| compound | space group | case | theory | result | experiment |
|---|---|---|---|---|---|
| nevskite (bismuth monoselenide) | P-3m1 | Cl_Se (site 1 of 3), 1 in 18 | PBE+D3(BJ) | lattice constant a 4.239 Å; lattice constant c 22.52 Å; mean distance from the doped site to its 3 nearest neighbours 2.959 Å; change in volume per atom 0.607 % | - |
| manganese gallium sulfide (MnGa2S4) | R3m | - | PBE+D3(BJ) | lattice constant a 3.651 Å; lattice constant c 36.17 Å; density 3.849 g/cm³; mean distance to the nearest neighbour 2.317 Å; mean spacing of the layers 12.06 Å | MnGa2S4 (α, C2/c): density = 3.6 g/cm³ (X-ray density) |
| CuPt2Co | Pmmm | Pd_Pt, 6.25% Pd | DFT-PBEsol | lattice constant a 2.705 Å; lattice constant b 3.582 Å; lattice constant c 5.411 Å; mean distance from the doped site to its 12 nearest neighbours 2.649 Å; change in volume per atom -0.121 % | - |
| D022 hafnium trialuminide | - | Pb_Al (site 1 of 2), 1 in 27 | DFT-PBE | lattice constant a 3.967 Å; lattice constant c 8.974 Å; mean distance from the doped site to its 12 nearest neighbours 2.998 Å; change in volume per atom 1.775 % | - |